At the r2SCAN level, thorium gallium germanide (ThGaGe) [I41md] (no spin) shows a D_calc of 9.26 g/cm3, a cohesive energy per atom of 4.84 eV/atom and a DOS(EF) of 0.513 per eV per atom.
At the r2SCAN+rVV10 level, magnesium mercury cadmium selenide (MgHg2CdSe4) [I-42m] shows a D_calc of 6.32 g/cm3, an E_compound − E_competing phases of 28 meV/atom and a cohesive energy per atom of 2.58 eV/atom.
According to r2SCAN, the Sr-Au-Ga compound Sr3Au4Ga4 [Immm] has a D_calc of 8.42 g/cm3, an E_compound − E_competing phases of 14 meV/atom, a cohesive energy per atom of 3.44 eV/atom and a DOS(EF) of 0.48 per eV per atom.
At the r2SCAN level, iron germanide (Fe13Ge3) [Pm-3m] shows a D_calc of 8.17 g/cm3, an E_compound − E_competing phases of 31 meV/atom, a cohesive energy per atom of 4.55 eV/atom and a DOS(EF) of 0.66 per eV per atom.
According to PBEsol, ScZr5N6 [C2/m] has a D_calc of 6.94 g/cm3, an E_compound − E_competing phases of 0 meV/atom and a DOS(EF) of 0.28 per eV per atom.
According to r2SCAN, ordered Mg0.25Zn0.75O [Pm-3m] has a D_calc of 6.14 g/cm3, an E_compound − E_competing phases of 74 meV/atom and a cohesive energy per atom of 4.08 eV/atom.
At the r2SCAN level, holmium gold hydride (Ho4Au16H) [P4/m] (no spin) shows a D_calc of 16.63 g/cm3 and a DOS(EF) of 0.198 per eV per atom.
According to r2SCAN, the Mg-Ir-Au compound Mg36Ir17Au [P4/mmm] has a D_calc of 8.01 g/cm3, an E_compound − E_competing phases of 22 meV/atom, a cohesive energy per atom of 3.80 eV/atom and a DOS(EF) of 0.27 per eV per atom.
According to r2SCAN, zinc-blende GaAs [F-43m] has a D_calc of 5.27 g/cm3, an E_compound − E_competing phases of -450 meV/atom and a cohesive energy per atom of 3.30 eV/atom. In experiments on it, the density is 5.32 g/cm³ (zincblende, 300 K) and the cohesive energy is 146 kcal/mol.
According to r2SCAN, the Zr-Zn-Ga compound Zr6ZnGa [P4/mmm] has a D_calc of 6.91 g/cm3, an E_compound − E_competing phases of 35 meV/atom, a cohesive energy per atom of 5.05 eV/atom and a DOS(EF) of 0.89 per eV per atom.
According to r2SCAN+rVV10, DyAgTe2 [P-421m] has a D_calc of 7.52 g/cm3 and an E_compound − E_competing phases of -1 meV/atom. Experiment gives DyAgTe2 (P-421m) a density of 7.5 g/cm³ (tetragonal, AgGdTe2 type, X-ray).
According to HSE06, Sr7ZnMn4Sb4O24 [P1] has a D_calc of 5.92 g/cm3 and an E_compound − E_competing phases of 48 meV/atom.
According to r2SCAN+rVV10, As1 Ca1 S3 [C2/m] has a D_calc of 2.78 g/cm3, an E_compound − E_competing phases of 96 meV/atom and a cohesive energy per atom of 3.89 eV/atom.
At the r2SCAN level, the Nb-Zn-Al compound NbZnAl2 [P4/mmm] shows a D_calc of 5.76 g/cm3, a cohesive energy per atom of 4.11 eV/atom and a DOS(EF) of 0.367 per eV per atom.
According to r2SCAN+rVV10, In36 Rh1 Se18 Te17 [P3m1] has a D_calc of 5.70 g/cm3, an E_compound − E_competing phases of 62 meV/atom, a cohesive energy per atom of 3.16 eV/atom and a DOS(EF) of 0.12 per eV per atom.
At the r2SCAN+U+rVV10 level, NiPt3O6 [Cmmm] shows a D_calc of 11.11 g/cm3 and an E_compound − E_competing phases of -19 meV/atom.